Crystal  Symmetry  System  Functional  Remark  Result
Ga2AlN3  P3m1  -  r2SCAN  -  lowest Γ-point phonon frequency excluding acoustic modes (imaginary reported as negative) 128.8 cm-1; average κL at 300 K 141.2 W m-1 K-1; κL perpendicular to c at 300 K 159.4 W m-1 K-1; c-axis phonon thermal conductivity κph at T = 300 K 104.8 W m-1 K-1; directionally averaged lattice thermal conductivity at 300 K without isotope scattering 157.8 W m-1 K-1
TaGaSeCl4  C2  -2% [100] uniaxial strain  M05-2X  -  theoretical minimum direct band gap 4.937 eV
Zr3TiP2S4  Pm  -  optB88-vdW  doubtful: it includes the strain energy of another functional's geometry  E_form -1.55 eV atom⁻¹
Nb7Ta  I4/mmm  -  LDA  -  D(E) averaged from about 0.2 eV below to about 0.2 eV above EF 1.489 states/eV per atom